Simulation summary

r2SCAN+rVV10 predicts that KAlTe2 (I4/mcm) has a density of 4.19 g/cm³, an energy above competing phases of -84 meV/atom and a cohesive energy of 3.36 eV/atom.

r2SCAN+rVV10 gives α-germanium monotelluride (R3m) a density of 6.12 g/cm³, an energy above competing phases of 24 meV/atom and a cohesive energy of 3.33 eV/atom. Experimentally, it has a density of 6.2 g/cm³ (approximate) and a cohesive energy of 589 kJ/mol (heats of formation).

r²SCAN gives Bi4B6O15 (C2/c) a density of 7.35 g/cm³, an energy above competing phases of 1 meV/atom and a cohesive energy of 5.67 eV/atom.

r²SCAN gives Rh7Zn (Fm-3m) a density of 11.94 g/cm³, an energy above competing phases of 15 meV/atom, a cohesive energy of 5.04 eV/atom and a states at Fermi level of 1.02 per eV per atom.

r2SCAN+rVV10 gives CuPS (Pnma) a density of 4.10 g/cm³, an energy above competing phases of 4 meV/atom and a cohesive energy of 3.88 eV/atom.

r2SCAN+rVV10 predicts that PbAl2Ge2O8 (P21/c) has a density of 4.86 g/cm³, an energy above competing phases of 40 meV/atom and a cohesive energy of 5.54 eV/atom.

r²SCAN predicts that lithium magnesium germanate (Pc) has a density of 3.35 g/cm³, an energy above competing phases of -15 meV/atom and a cohesive energy of 4.87 eV/atom.

r2SCAN+U predicts that V$_{4}$YGd$_{3}$O$_{16}$ (C222) has a density of 5.17 g/cm³ and an energy above competing phases of 1 meV/atom.

r²SCAN predicts that Sc2Ag2Zn15 (R-3m) has a density of 7.36 g/cm³, an energy above competing phases of 4 meV/atom, a cohesive energy of 2.08 eV/atom and a states at Fermi level of 0.36 per eV per atom.

r2SCAN+rVV10 predicts that MgCrO4 (Cmcm) has a density of 3.28 g/cm³, an energy above competing phases of -100 meV/atom and a cohesive energy of 5.14 eV/atom.

r²SCAN gives GaFe$_{8}$ (R$\bar{3}$) a density of 8.00 g/cm³, an energy above competing phases of -3 meV/atom, a cohesive energy of 4.52 eV/atom and a states at Fermi level of 0.50 per eV per atom.

r²SCAN gives NbZr$_{2}$C$_{3}$ (P$\bar{3}$m1) a density of 6.95 g/cm³, an energy above competing phases of 3 meV/atom, a cohesive energy of 7.66 eV/atom and a states at Fermi level of 0.26 per eV per atom.

r2SCAN+rVV10 predicts that LuGaB$_{2}$O$_{6}$ (R$\bar{3}$) has a density of 6.12 g/cm³, an energy above competing phases of 5 meV/atom and a cohesive energy of 6.58 eV/atom.

r2SCAN+rVV10 gives MgHfB$_{2}$O$_{6}$ (R$\bar{3}$) a density of 5.48 g/cm³, an energy above competing phases of 6 meV/atom and a cohesive energy of 6.93 eV/atom.

r²SCAN predicts that Lu2Mo3O12 (Pbcn) has a density of 4.06 g/cm³, an energy above competing phases of -17 meV/atom and a cohesive energy of 6.21 eV/atom.

r2SCAN+D4 predicts that Sb$_{4}$Te$_{3}$ (R$\bar{3}$m) has a density of 6.36 g/cm³, an energy above competing phases of 7 meV/atom and a states at Fermi level of 0.03 per eV per atom.